When an O atom (bonded to 3 Ga; 3.53 Å from the defect) at interstitial H (charge +1; as a hydroxyl; nearest metals Ga at 2.5 Å, Ga at 2.6 Å, Ga at 2.6 Å, Ga at 3.2 Å and Ga at 3.3 Å) in Ga2O3 in the amorphous state is calculated with LAK on r²SCAN geometries (remark: such values missed their lab check; a learned potential made the glass), the oxygen-17 quadrupolar coupling C_Q is 5.76 MHz.
We ran PBEsol ΔSCF on r²SCAN+rVV10 geometries on a surface Al atom (bonded to 6 Ni and 4 Al, and to Cl of the adsorbate; level with the adsorbate-free surface's top heavy atom) beside reacted SiMeCl3 (split into CH3Cl2Si (on Ni) and Cl (on Al and Ni)) on clean NiAl(110) surface (coverage = 1.08/nm2) (remark: its lab check passed, but had no case like this; other products may be lower) and found that its XPS chemical shift of Al 2p3/2 from the substrate component is 0.49 eV.